DFT results

With PBE0, we obtain for AsFCl2 (No. 8) (at p = 4 GPa) a computed minimum direct energy gap of 4.784 eV.

Calculations on Y2SO6 (No. 121) with DFT-HSE06 yield a computed minimum direct energy gap of 7.255 eV.